Formula; Symmetry; System; lab value; Method; Result
wurtzite ZnO; P63mc; S on O's site next to Si on Zn's site; -; DFT-HSE06; "complex binding energy (Fermi energy at mid-gap, isolated defects minus complex) -0.64 eV; complex binding energy (Fermi energy at the conduction band edge, isolated defects minus complex) -0.64 eV; complex binding energy (neutral pair from neutral constituents, isolated defects minus complex) -0.64 eV"
SiO2; Cc; (010) surface, ending in O over Si, from the bulk band edges; SiO2 (amorphous): ionisation energy = 9.4 eV; DFT-r2SCAN; valence band maximum below the vacuum level 9.50 eV
rutile GeO2; P42/mnm; F on O's site next to a vacancy of O; -; DFT-HSE06; "complex binding energy (Fermi energy at the valence band edge, isolated defects minus complex) -0.48 eV; complex binding energy (Fermi energy at mid-gap, isolated defects minus complex) -0.48 eV; complex binding energy (Fermi energy at the conduction band edge, isolated defects minus complex) 0.57 eV; complex binding energy (neutral pair from neutral constituents, isolated defects minus complex) 0.57 eV"
Ag₃NbS₂Se₂; #35; (010) surface, a half-occupied layer of Ag termination above S; -; r²SCAN+rVV10; "energy of the lowest unoccupied surface state below the CBM 0.20 eV; tensile surface stress τ averaged over in-plane directions 0.2 N/m"